DFT results

polar orthorhombic (Pca21) HfO2 with Ti on 6.25% of the cation sites ((001) film biaxially strained by -1%, one Hf30Ti2O64 SQS, P reversal in 32 f.u., lowest path found, path unconstrained) was studied in PBEsol (remark: not checked against measurements), where its polarization switching barrier equals 30.1 meV per formula unit.
An O atom (bonded to 1 In, 1 Ga and 1 Zn; 3.12 Å from the defect) at an O vacancy (charge 0; the missing O was bonded to 1 In, 1 Ga and 1 Zn; nearest metals Zn at 1.5 Å, Ga at 1.6 Å, In at 2.5 Å, Ga at 3.1 Å and Ga at 3.1 Å) in amorphous In-Ga-Zn oxide (In:Ga:Zn = 1:3:2) was studied in HSE06 on r2SCAN geometries (remark: such values missed their lab check; a learned potential made the glass), where its ¹⁷O QCC (C_Q) equals 5.04 MHz.
Within PBE0-D3(BJ)//ωB97X-D3(BJ), the gas-phase dissociative ionization e⁻ + RhCp(C2Me2)(CO) → RhCp(CO) + MeC≡CMe⁺ + 2 e⁻ (C2Me2: 2-butyne) (remark: not checked against measurements; a ground state's spin is unsure) is found to have a thermochemical threshold at 0 K of 11.06 eV.
The reaction O-Ti(NMe2)3* + H2O → O-Ti(NMe2)2(OH)* + HNMe2 (co-reactant's ligand exchange; following O-H* + Ti(NMe2)4 → O-Ti(NMe2)3* + HNMe2; the grafted Ti is bonded to one O of the surface) on hydroxylated anatase TiO2(001) (4.7 terminal OH nm⁻²) (surface supercell of 1.28 nm²) was studied in transition-state theory on HSE06-D3(BJ)//r2SCAN+rVV10 (remark: r2SCAN+rVV10 missed its lab check on barriers; a barrierless path may exist; a higher saddle may lie on the way; a lower path may exist), where its log₁₀ of the first-order rate constant for reaction from the adsorbed state, in s⁻¹, at 300 °C equals 5.5 and its log₁₀ of the first-order rate constant for reaction from the adsorbed state, in s⁻¹, at 400 °C equals 6.5.
Within ωB97X-D3(BJ), gaseous SiCl3(OtBu) (name: (tert-butoxy)trichlorosilane) is found to have a distance from the Si centre to the nearest ligand Cl atom of 2.022 Å, a longest Si–Cl distance from the central atom to a ligand of 2.036 Å, a R_Si–O of 1.597 Å, a minimum bond angle θ(Cl–Si–Cl) of 107 degrees, a ∠(Cl–Si–Cl)_max of 109 degrees and a smallest Cl–Si–O bond angle of 107 degrees.
Within r2SCAN+rVV10, the etch step (*N)SiF3 + PF5(g) → *N(PF4) + SiF4(g) (PF5 breaking the last Si-N back bond; once the site has reacted with 2 HF; the site also has a dative bond) on β-Si3N4(0001) with surface densities of 6.0 NH2/nm² and 6.0 NH/nm² (cell area 1.50 nm²) (remark: the reference surface relaxed to a lower form) is found to have a zero-point energy correction to the pre-reaction adsorption energy of 0.02 eV.
Within HSE06 on r2SCAN+rVV10 geometries, scandium-doped GaN, hexagonal BN-like polymorph with planarity enforced, 25% cation-site doping (in-plane lattice fixed to that of wurtzite (0001) at -3% biaxial strain, one Ga36Sc12N48 special quasirandom structure) (remark: not checked against measurements) is found to have an energy relative to the wurtzite film of 555.5 meV per formula unit.
Within HSE06 ΔSCF on r2SCAN geometries, a Zn atom (with a share of the trapped electrons; neighbours O at 1.97, 2.03 and 2.18 Å; nearest metal Ga at 2.44 Å; 1.89 Å from the defect) at an O vacancy holding one H (charge -1; as H on metal; the missing O was bonded to 1 In, 1 Ga and 2 Zn; nearest metals Ga at 1.7 Å, Zn at 1.9 Å, In at 2.4 Å, Zn at 2.5 Å and Ga at 3.5 Å) in InGaZnO4 quenched into the amorphous state at 3 K ps⁻¹ (remark: not checked against measurements; a learned potential made the glass; it may ionize in a larger cell; metals trap two of the electrons, and in HSE06 such forms are almost never as stable as charge +1; without the cell's charged background, about 0.2 eV higher per unit of positive charge) is found to have a ΔBE(Zn 2p) relative to the Zn mean in the defect-free film of -0.49 eV.